Calculated properties

the aqueous cleavage of the Si-Br bond of Si(SiH3)3-Br (a cluster model of silicon after a halogen's etch) by F⁻, no further explicit waters, etchant at 1 mol/L, direct path with no adduct / DLPNO-CCSD(T)/CBS//B3LYP-D4 plus ωB97M-V/SMD solvation (remark: this method missed its lab check; rough, as its top isn't a saddle; with so few waters the barrier may be far off) / activation free energy at 25 °C (largest rise from the reactants or any earlier minimum) 21.6 kJ/mol / base-10 logarithm of the per-bond Eyring rate in s⁻¹ at 25 °C and an etchant concentration of 1 mol L⁻¹ 9.0
NH2O⁻ attack in aqueous solution that breaks the Si–Si bond of SiF2-Si on a (100)-type edge of a ten-atom silicon cage passivated with hydrogen, 3 further explicit waters, etchant at 1 mol/L, associative path / ωB97M-V/C-PCM//B3LYP-D4 (remark: this method missed its lab check) / activation free energy at 25 °C (largest rise from the reactants or any earlier minimum) 33.7 kJ/mol / base-10 logarithm of the per-bond Eyring rate in s⁻¹ at 25 °C and an etchant concentration of 1 mol L⁻¹ 6.9